Q: What does rev-vdW-DF2 give for Ge2STe [R3m] (+1% biaxial strain in the (0001) plane, other dimensions held)?
A: The electron effective mass is 0.33 mₑ.

Task: estimate the PET-OMat-S (machine-learned potential) result for antifluorite Mg2Sn [Fm-3m] (+1% biaxial strain in the (001) plane).
Answer: energy relative to the unstrained structure 0.848 meV per atom and average in-plane stress (tensile positive) 0.534 GPa

Task: estimate the WC result for CsCl-type AgLi [Pm$\bar{3}$m].
Answer: density of states within about 0.2 eV of the Fermi energy 0.290 states/eV per atom, unscreened plasma energy averaged over polarisation directions 7.675 eV and mean ρ$_0$ × λ over crystal directions 9.423 10⁻¹⁶ Ω m²

Task: estimate the DFT-r2SCAN result for rhombohedral NaN$_3$.
Answer: m$_h$* (harmonic average over directions) 2.119 mₑ